DFT results

## strontium calcium nitride SrCa2N2 (Pbcn, orthorhombic), (001)-oriented surface
r2SCAN+U results
surface energy γ: 0.75 J m⁻²

## Sr24MnNbW6N32(010) surface (Cm, monoclinic), without spin polarization
DFT-r2SCAN results
surface energy γ: 1.18 J m⁻²